At the optB88-vdW//r2SCAN+rVV10 level, the reaction [C6H6N]* + Ru(EtCp)2 → EtCp* + [C6H6N]Ru(EtCp) (Ru(EtCp)2 = bis(ethylcyclopentadienyl)ruthenium) at a full inhibitor layer of aniline (bound by aniline + OH* → C6H6N* + H2O; 4.6 per nm²), less one molecule per cell, on hydroxylated monoclinic HfO2(-111), with 2.3 terminal OH and 2.3 bridging OH per nm² (1.31 nm² cell) (remark: not checked against measurements; from a constrained structure, not a true saddle) shows a transition-state energy (relative to the separated reactants) of 5.55 eV and an activation barrier (from the adsorbed state) of 6.58 eV.

At the rev-vdW-DF2//r2SCAN+rVV10 level, the reaction RuO4 → RuO3* + O* at a full inhibitor layer of octylphosphonic acid (bound by OctPO3H2 → PC8H18O3* + ½ H2; 5.7 per nm²) on clean ruthenium (0001) surface (surface cell area 1.57 nm²) (remark: not checked against measurements; its electronic state is in doubt; the top may be a constrained point on the way into the layer) shows a transition-state energy (relative to the separated reactants) of 2.22 eV and a shift of the transition-state energy by the inhibitor (inhibited less uninhibited surface, each at its best site) of 6.76 eV.

At the r2SCAN+rVV10 level, the reaction [C2H5S]* + Ru(tmm)(CO)3 → [C2H5S]Ru(tmm)(CO)2* + CO (Ru(tmm)(CO)3 = tricarbonyl(trimethylenemethane)ruthenium) at a full inhibitor layer of diethyl sulfide (bound by Et2S → C2H5S* + C2H5*; 2.2 per nm²) on bare TiN(100) (1.78 nm² cell) (remark: not checked against measurements; a higher saddle may lie on the way; an unconfirmed saddle) shows a transition-state energy (relative to the separated reactants) of 0.86 eV and an activation barrier (from the adsorbed state) of 1.78 eV.

According to optB88-vdW//r2SCAN+rVV10, the reaction [C6H6N]* + MoCl5 → Cl* + [C6H6N]MoCl4 at a full inhibitor layer of aniline (bound by aniline + OH* → C6H6N* + H2O; 3.3 per nm²) on hexagonal-phase La2O3(0001) hydroxylated to 10.0 OH groups/nm² (surface cell area 1.20 nm²) (remark: not checked against measurements; from a constrained structure, not a true saddle; the constraint may raise the top; the slab has a lower form; the surface has many forms, and lower ones may exist) has a transition-state energy (relative to the separated reactants) of -0.76 eV.

At the rev-vdW-DF2//r2SCAN+rVV10 level, the reaction Hf(OtBu)4 → C16H35HfO4* + H* (by C-H scission; Hf(OtBu)4 = tetrakis(tert-butoxo)hafnium) at a full inhibitor layer of butanethiol (bound by BuSH → C4H9S* + ½ H2; 6.1 per nm²), less one molecule per cell, on clean tungsten (110) surface (surface cell area 1.48 nm²) (remark: not checked against measurements; the reference layer relaxed to a lower form) shows a transition-state energy (relative to the separated reactants) of 2.34 eV, an activation barrier (from the adsorbed state) of 3.21 eV, a shift of the transition-state energy by the inhibitor (inhibited less uninhibited surface, each at its best site) of 4.57 eV and a reaction energy (from the separated reactants to the adsorbed products) of 1.60 eV.

At the rev-vdW-DF2//r2SCAN+rVV10 level, the reaction O-[C3H9Si]* + Co(iPr-amd)2 → O-Co(iPr-amd)* + [C3H9Si]iPr-amd (Co(iPr-amd)2 = bis(N,N'-diisopropylacetamidinato)cobalt) at a full inhibitor layer of (dimethylamino)trimethylsilane (bound by SiMe3(NMe2) + H* → SiC3H9* + C2H7N; 0.7 per nm²) on SiOCH, modeled as methylated amorphous SiO2 with 2.8 Si-CH3 and 1.4 OH per nm² (surface cell area 1.45 nm²) (remark: not checked against measurements; one patch of a glass that a learned potential made; the slab may have a lower form) shows a transition-state energy (relative to the separated reactants) of 1.67 eV, an activation barrier (from the adsorbed state) of 2.41 eV, a reaction energy (from the separated reactants to the adsorbed products) of 0.69 eV and a reaction energy (from the separated reactants to the separated products) of 1.15 eV.

According to ωB97M-V//r2SCAN+rVV10, the reaction O-[C8H11O2Si]* + MoO2Cl2 → O-MoOCl2(O[C8H11O2Si])* at a full inhibitor layer of trimethoxy(phenyl)silane (bound by SiPh(OMe)3 + H* → SiC8H11O2* + CH4O; 1.8 per nm²) on amorphous Al2O3 with 7.2×10¹⁴ OH/cm² (surface cell area 1.11 nm²) (remark: not checked against measurements; a higher saddle may lie on the way; an unconfirmed saddle; one patch of a glass that a learned potential made; the slab has a lower form) has a transition-state energy (relative to the separated reactants) of -0.58 eV and an activation barrier (from the adsorbed state) of 0.30 eV.

At the rev-vdW-DF2//r2SCAN+rVV10 level, the reaction Ru(EtCp)2 → C14H17Ru* + H* (by C-H scission; Ru(EtCp)2 = bis(ethylcyclopentadienyl)ruthenium) at a full inhibitor layer of 1,2,4-triazole (bound by triazole → C2H2N3* + ½ H2; 5.4 per nm²), less one molecule per cell, on clean copper (111) surface (surface cell area 1.48 nm²) (remark: not checked against measurements; an unconfirmed saddle; the inhibitors move aside, over an unknown barrier) shows a transition-state energy (relative to the separated reactants) of 1.67 eV, an activation barrier (from the adsorbed state) of 2.34 eV and a shift of the transition-state energy by the inhibitor (inhibited less uninhibited surface, each at its best site) of 1.33 eV.